First-principles data

gaseous TaO (name: tantalum monoxide) was studied in r²SCAN-D4//ωB97X-D3(BJ) (remark: not checked against measurements), where its vertical ionization energy equals 7.79 eV and its adiabatic ionization potential equals 7.77 eV.